Calculated properties

Ru (Fm-3m), Mg on Ru's site at the coherent twin boundary on (111)
functional: r²SCAN
remark: this method missed its lab check; the reference site may not be converged
change in fault energy per 1% of sites, estimated for a dilute random solid solution: 2.7 mJ/m²